Formula	Space group	Case	Method	Remark	Result
Mo5NbTi2	I4/mmm, No. 139	neutral molybdenum antisite on the niobium site (Mo_Nb), 32-atom supercell, referenced to the pure elements	HSE	doubtful: it includes the strain energy of another functional's geometry	formation energy -0.09 eV
Ce2InPd2	P4/mbm, No. 127	-	r²SCAN	doubtful	net magnetic moment 0.33 μB per atom
Cl5Cs2FIr (100)	I4mm, No. 107	10.7 Å thick layer	r²SCAN	-	surface energy 0.11 J/m²
Ag2O4SiZn (100)	I-4, No. 82	9.9 Å thick layer	MS0	-	ionization potential 6.20 eV
AuGaBrI3	P1	-	TASK	doubtful	hole mass (harmonic mean over directions) 1.062 m_e
YZnPS	R-3m	sheet, 2 layers	rev-vdW-DF2	doubtful: the cell isn't fully relaxed	hole mass (harmonic mean over directions) 0.215 m_e
2H-tantalum diselenide	P6_3/mmc, No. 194	gold-on-tantalum substitution (Au_Ta), 1/8 substitution	optB88-vdW	doubtful: the cells may differ in a second way, such as a distortion that only some of them made, so their differences needn't come from the stated change	density of states within about 0.4 eV of the Fermi level 0.469 states/eV per atom
AlCu6Mg	P-6m2, No. 187	neutral vacancy on the copper sublattice (V_Cu) (site 1 of 2), 24-atom supercell, referenced to the pure elements	HSE	doubtful: it includes the strain energy of another functional's geometry	formation energy 0.74 eV
BaCaN4	C2, No. 5	carbon-on-nitrogen substitution (C_N) (site 2 of 2), 1/16 substitution	r²SCAN	-	density of states within about 0.4 eV of the Fermi level 0.440 states/eV per atom
BrSbTe	C2/m, No. 12	bismuth-on-tellurium substitution (Bi_Te), 1/12 substitution	vdW-DF	doubtful	net spin moment of the cell 0.028 μB; largest spin moment on one atom 0.006 μB
Sc7InN8	Pmmm	neutral N vacancy (site 5 of 5), 32-atom cell	GGA-PBEsol	-	calculated gap between filled and empty levels 0.000 eV
Pb6S5Se	P-3m1, No. 164	iodine-on-sulfur substitution (I_S) (site 2 of 3), 1/15 substitution	HSE	-	calculated widest gap near the Fermi level 0.815 eV; calculated gap between filled and empty levels 0.000 eV
Al4As5In3P2	Cm, No. 8	neutral vacancy on the aluminum sublattice (V_Al) (site 1 of 4), cell size N_atoms = 42	GGA-PBEsol	doubtful	net spin moment of the cell 0.170 μB; largest spin moment on one atom 0.020 μB
Ag3PTe4 (100)	Pmn2_1, No. 31	8.6 Å thick layer	GGA-PBEsol	-	electron affinity 3.77 eV
Br12CsPb4Rb3	Im-3m, No. 229	-	HSE	-	hole mass (harmonic mean over directions) 0.171 m_e
CdI2	P-3m1	sheet, 2 layers	rVV10	-	cleavage energy 0.29 J/m²
CsClF2	C2/m	(010) surface, 12.1 Å film	GGA-PBEsol	-	surface energy 0.14 J/m²
CoIr5Rh4	P4/mmm, No. 123	-	r²SCAN	doubtful	elastic constant C44 227.8 GPa; Poisson's ratio (Hill average) 0.250; longitudinal speed of sound in a polycrystal 5.719 km/s; transverse speed of sound in a polycrystal 3.302 km/s; elastic Debye temperature 456.2 K
La2Pd3Pt9Sb2	I4/mmm	-	GGA-PBEsol	-	calculated band gap 0.00 eV
Ag3AlLa (100)	I4mm, No. 107	8.6 Å thick layer	DFT-LDA	doubtful	density of states within about 0.2 eV of the Fermi level 0.618 states/eV per atom
TaTi2 (10-11)	P6/mmm, No. 191	9.1 Å thick layer	r²SCAN	doubtful: the cells may differ in a second way, such as a distortion that only some of them made, so their differences needn't come from the stated change	density of states within about 0.2 eV of the Fermi level 1.670 states/eV per atom
SrNiGa3	I4mm	-	PET-OMat-S (machine-learned potential)	-	bulk modulus 61 GPa
vanadium nitride (VN)	I4_1md, No. 109	(110) surface, 7.5 Å thick layer	WC	-	ionization potential 3.23 eV
Co4Ge6Ti (100)	I-42m, No. 121	9.1 Å thick layer	GGA-PBEsol	-	surface energy 1.88 J/m²
SeSnTe (010)	Pnma, No. 62	4.0 Å thick layer	GGA-PBEsol	-	work function 5.21 eV
BaGa5	-	slab cut parallel to the (10-10) plane, thickness ~8 Å, Au replacing the outermost Ga atoms	GGA-PBEsol	-	work function 3.91 eV
AuCu2NiSn2	C2/m	(100) surface, 13.0 Å film	GGA-PBEsol	-	work function 4.55 eV
VIr2Te6	C2/m	-	SevenNet-0 (machine-learned potential)	-	formation energy -0.29 eV per atom
BaIrO5	P-1, No. 2	nickel-on-iridium substitution (Ni_Ir), 1/4 substitution	HSE	doubtful: the cells may be in different spin or electronic states, so their differences needn't come from the stated change	density of states within about 0.4 eV of the Fermi level 0.007 states/eV per atom
CuTiGe	I4/mmm	-	DFT-LDA	-	formation energy -0.52 eV per atom
In4P2AsSb	Pm	-	r2SCAN+D4	-	calculated gap between filled and empty levels 0.018 eV
Au3BiMg2 (110)	P4/mmm, No. 123	4.7 Å thick layer	PET-OMat-S (machine-learned potential)	-	surface energy 0.60 J/m²